Crystal & Space group & Method & Result \\
\hline
tetragonal Fe1 N1 Ni2 Zn1 & P4/mmm & DFT-r2SCAN & Im ε$_{inter}$ at ħω = 0.5 eV 28; Im ε$_{inter}$ at ħω = 0.75 eV 22; Im ε$_{inter}$ at ħω = 1 eV 21; Im ε$_{inter}$ at ħω = 1.25 eV 24; Im ε$_{inter}$ at ħω = 1.5 eV 22; Im ε$_{inter}$ at ħω = 2 eV 13 \\
tetragonal Cu2 Mg3 & P4/mbm & DFT-r2SCAN & Im ε$_{inter}$ at ħω = 0.5 eV 68; Im ε$_{inter}$ at ħω = 0.75 eV 73; Im ε$_{inter}$ at ħω = 1 eV 114; Im ε$_{inter}$ at ħω = 1.25 eV 44; Im ε$_{inter}$ at ħω = 1.5 eV 27; Im ε$_{inter}$ at ħω = 2 eV 11 \\
NiCuBi & P4/nmm & DFT-r2SCAN & Im ε$_{inter}$ at ħω = 3 eV 13; Im ε$_{inter}$ at ħω = 5 eV 7.3 \\
tetragonal Pt1 Zr4 & I4/m & DFT-r2SCAN & Im ε$_{inter}$ at ħω = 0.5 eV 95; Im ε$_{inter}$ at ħω = 0.75 eV 72; Im ε$_{inter}$ at ħω = 1 eV 49; Im ε$_{inter}$ at ħω = 1.25 eV 35; Im ε$_{inter}$ at ħω = 1.5 eV 33; Im ε$_{inter}$ at ħω = 2 eV 20 \\
tetragonal Ag1 Cu2 O4 & I4$_1$/a & DFT-r2SCAN & Im ε$_{inter}$ at ħω = 0.5 eV 10; Im ε$_{inter}$ at ħω = 0.75 eV 4.6; Im ε$_{inter}$ at ħω = 1 eV 5.1; Im ε$_{inter}$ at ħω = 1.25 eV 11; Im ε$_{inter}$ at ħω = 1.5 eV 20; Im ε$_{inter}$ at ħω = 2 eV 12 \\
tetragonal Mg3 Pd4 Zr1 & P4/mmm & DFT-r2SCAN & Im ε$_{inter}$ at ħω = 3 eV 8.1; Im ε$_{inter}$ at ħω = 5 eV 6.1 \\
Rh5AuGa4 & P4/mmm & DFT-r2SCAN & Im ε$_{inter}$ at ħω = 3 eV 13; Im ε$_{inter}$ at ħω = 5 eV 4.9 \\
cubic Cl6 Ir1 K1 & F-43m & r2SCAN+rVV10 & Im ε$_{inter}$ at ħω = 3 eV 0.35; Im ε$_{inter}$ at ħω = 5 eV 1.5 \\
orthorhombic La2 Rh3 Si5 & Ibam & DFT-r2SCAN & Im ε$_{inter}$ at ħω = 0.5 eV 64; Im ε$_{inter}$ at ħω = 0.75 eV 43; Im ε$_{inter}$ at ħω = 1 eV 30; Im ε$_{inter}$ at ħω = 1.25 eV 23; Im ε$_{inter}$ at ħω = 1.5 eV 17; Im ε$_{inter}$ at ħω = 2 eV 13 \\
tetragonal Al1 Mn1 Pd2 & P4/mmm & DFT-r2SCAN & Im ε$_{inter}$ at ħω = 0.5 eV 43; Im ε$_{inter}$ at ħω = 0.75 eV 45; Im ε$_{inter}$ at ħω = 1 eV 37; Im ε$_{inter}$ at ħω = 1.25 eV 33; Im ε$_{inter}$ at ħω = 1.5 eV 33; Im ε$_{inter}$ at ħω = 2 eV 19 \\
monoclinic Ni1 Sb1 Te3 & C2/m & r2SCAN+rVV10 & Im ε$_{inter}$ at ħω = 3 eV 14; Im ε$_{inter}$ at ħω = 5 eV 5.4 \\
tetragonal Ca2 Pd1 Pt3 Sn4 & P-4m2 & DFT-r2SCAN & Im ε$_{inter}$ at ħω = 0.5 eV 57; Im ε$_{inter}$ at ħω = 0.75 eV 62; Im ε$_{inter}$ at ħω = 1 eV 38; Im ε$_{inter}$ at ħω = 1.25 eV 25; Im ε$_{inter}$ at ħω = 1.5 eV 20; Im ε$_{inter}$ at ħω = 2 eV 11 \\
trigonal Ge1 Se3 Sn1 & P-31m & r2SCAN+rVV10 & Im ε$_{inter}$ at ħω = 0.5 eV 11; Im ε$_{inter}$ at ħω = 0.75 eV 2.0; Im ε$_{inter}$ at ħω = 1 eV 0.10; Im ε$_{inter}$ at ħω = 1.25 eV 1.1; Im ε$_{inter}$ at ħω = 1.5 eV 2.9; Im ε$_{inter}$ at ħω = 2 eV 7.0 \\
cubic Ir1 Rh1 Sc2 & Fm-3m & DFT-r2SCAN & Im ε$_{inter}$ at ħω = 3 eV 6.8; Im ε$_{inter}$ at ħω = 5 eV 17 \\
tetragonal Au1 La2 Sn8 & P4/mmm & DFT-r2SCAN & Im ε$_{inter}$ at ħω = 0.5 eV 157; Im ε$_{inter}$ at ħω = 0.75 eV 88; Im ε$_{inter}$ at ħω = 1 eV 63; Im ε$_{inter}$ at ħω = 1.25 eV 46; Im ε$_{inter}$ at ħω = 1.5 eV 35; Im ε$_{inter}$ at ħω = 2 eV 20 \\
tetragonal Cr1 Mo4 W3 & P4/mmm & DFT-r2SCAN & Im ε$_{inter}$ at ħω = 3 eV 24; Im ε$_{inter}$ at ħω = 5 eV 22 \\